Calculated properties

Calculations on substitutional Re on the Zn site (Re_Zn) in zinc-blende ZnSe with DD-RSH-CAM yield a nearest-neighbor Re-Se distance (charge state +3) of 2.34 angstrom, a magnitude of the Re displacement from its lattice site for defect charge +3 of 0.05 angstrom, a nearest-neighbor Re-Se distance (charge state +2) of 2.38 angstrom, a magnitude of the Re displacement from its lattice site for defect charge +2 of 0.05 angstrom, a nearest-neighbor Re-Se distance (charge state +1) of 2.41 angstrom and a magnitude of the Re displacement from its lattice site for defect charge +1 of 0.04 angstrom.